Computed values

gaseous CF3NO, name: trifluoronitrosomethane
functional: r2SCAN-D4//ωB97X-D3(BJ)
adiabatic IP: 9.54 eV

monoclinic HfO2, silver substitutional on hafnium, total magnetic moment 0 μB for q = +1 and 1 μB for q = 0
functional: DD-r2SCAN
remark: one charge is never the lowest (negative U); the host also self-traps holes; such values missed their lab check
vertical optical ionization energy, hole to the valence band, initial charge state +1: 3.37 eV

dried amorphous SiO2, with strained, exposed Si and 1.4 free OH per nm², band of the antisymmetric Hf-Cl stretch of Cl bonded to Hf (2 modes per cell) at the reacting site after the step O-H* + HfCl4 → O-HfCl3* + HCl, 1.5 nm² cell
functional: GGA-PBEsol
remark: such values missed their lab check in r2SCAN+rVV10; one small patch, and a learned potential made the glass; the product may have lower forms
intensity-weighted mean harmonic frequency: 393 1/cm

4H-SiC (space group P63mc), Nb on C's site, 4H polytype, quasi-cubic (k) C site, charge +1, Nb relaxed off the site, no free-carrier scattering, averaged over directions
functional: PBEsol (partly with r2SCAN force constants) + T-matrix and Boltzmann transport
remark: the same calculation in r2SCAN missed its lab check on dopants that give free carriers; the defect's scattering is probably a little low; rough, as it's largely extrapolated to long waves; from a small supercell, whose images affect the defect strongly
κph (T = 300 K, n_def = 1 × 10²¹ cm⁻³): 45.6 W/m-K

B-O5Ta2, lithium at an interstitial site, Δμi = 0 for all elements, relative to the elemental phases
functional: r2SCAN with HSE06 band edges
remark: a lower state may be missing; not checked against measurements
midgap formation energy: -3.28 eV
equilibrium charge state for a mid-gap Fermi level: 1 e

ordered Hf0.5Zr0.5O2 (space group Pc, monoclinic), complex of an oxygen monovacancy and a carbon substitutional on oxygen, polar orthorhombic phase, Hf and Zr in alternate (001) planes, charge +1, spin 1/2, on the O site with 2 Hf and 2 Zr at a mean 2.19 Å and the O site with 2 Hf and 2 Zr at a mean 2.19 Å, about C1 symmetry, nucleus: Zr with 6 O at 2.06 to 2.28 Å and 1 C at 2.32 Å, 2.32 Å from the atom with the most spin
functional: HSE
remark: this charge is never the stable one; the isotropic part is numerically unsure by about 3 MHz; the isotropic part lacks core polarization
⁹¹Zr hyperfine interaction tensor eigenvalue closest to zero: -38.1 MHz
⁹¹Zr principal hyperfine coupling constant of intermediate magnitude: -39.2 MHz
A(⁹¹Zr) principal value (largest in magnitude): -61.0 MHz

indium-doped wurtzite GaN (33.3% of cation sites), (0001) thin film under +2% biaxial strain, one quasirandom Ga32In16N48 supercell
functional: r2SCAN+rVV10
remark: not checked against measurements
a: 3.361 Å
c lattice parameter: 5.283 Å

CCO adsorbed on the Mo(321) surface
functional: r2SCAN+rVV10//rev-vdW-DF2
remark: the same calculation in rev-vdW-DF2 missed its lab check
formation energy relative to CH4(g), H2O(g) and H2(g): 1.69 eV

symmetric Σ51 (117) [1-10] tilt boundary in fcc aluminum
functional: r²SCAN
remark: not checked against measurements; the cut leaves faces that lie above the crystal's plain ones
ideal work of separation: 1.73 J/m^2

monolayer WS2 on bilayer MoS2 in the AbA BaB AbA stacking configuration, registry given bottom first, anions in caps, strained to a shared lattice constant a
functional: r2SCAN+rVV10
remark: not checked against measurements
areal density of electrons transferred upward from layer 1 to layer 2: -0.07 ×10¹² cm⁻²
areal density of electrons transferred upward from layer 2 to layer 3: -0.87 ×10¹² cm⁻²

GaN, tungsten at an interstitial site, total magnetic moment 0 μB for q = +4 and 1 μB for q = +3, metastable configuration at q = +4
functional: DD-r2SCAN
remark: such values missed their lab check
lattice relaxation energy in charge state +4, starting from the relaxed structure of charge state +3: 0.66 eV
Huang-Rhys parameter for charge state +4, from the relaxed geometry of charge state +3: 21
effective phonon energy at charge +4, +4/+3 configuration coordinate: 27 meV
lattice relaxation energy in charge state +3, starting from the relaxed structure of charge state +4: 0.71 eV
Huang-Rhys parameter for charge state +3, from the relaxed geometry of charge state +4: 22
effective phonon energy at charge +3, +4/+3 configuration coordinate: 28 meV

amorphous InGaZnO4 of low density (5.53 g/cm³), Zn atom (neighbours O at 1.96, 1.98, 2.01 and 2.02 Å; H at 1.73 Å; nearest metal Zn at 2.81 Å; 1.73 Å from the defect) at interstitial H (charge 0; as H on metal; nearest metals Zn at 1.7 Å, Zn at 1.8 Å, Ga at 2.6 Å, Ga at 3.3 Å and Zn at 3.3 Å)
functional: LAK on r2SCAN geometries
remark: a learned potential made the glass; this form is never the stable one in HSE06
local s spin magnetization inside the PAW sphere: -0.014 electrons
p-projected spin density integrated over the atomic PAW sphere: -0.010 electrons
d-orbital spin population in the atom's PAW sphere: 0.103 electrons

polar orthorhombic HfO2 (space group 29) with cation-site Sm at 12.5% and compensating O vacancies on 3.12% of the O sublattice, at zero stress, single quasirandom Hf28Sm4O62 supercell without domain walls, tensor axes: 1 long axis, 3 along P (P = 0 in fluorite)
functional: GGA-PBEsol
remark: not checked against measurements
stiffness tensor element c44: 74 GPa
stiffness tensor element c55: 54 GPa
stiffness tensor element c66: 98 GPa

adsorbed RhF6 on Al/Rh-terminated RhAl(110)
functional: detailed balance with unit sticking on rev-vdW-DF2
remark: this method missed its lab check on binding energies; some starts fell apart, so it may be short-lived
log10 k_des(200 °C) in s⁻¹: -41.4
log10 k_des(300 °C) in s⁻¹: -31.5
log10 k_des(400 °C) in s⁻¹: -24.6

F adatom on a freestanding GaS monolayer
functional: HSE
remark: the same atoms are lower as another defect; not checked against measurements
zero-charge defect formation energy, F2 gas reservoir: -1.48 eV

CCHCH(O)CCC adsorbed on the Ru(10-11) surface
functional: rev-vdW-DF2
q_ads (Bader): -1.76 e
adsorption-induced work function change at a coverage of one adsorbate per 0.93 nm²: -0.33 eV
highest adsorbate normal-mode frequency (harmonic approximation): 3057 1/cm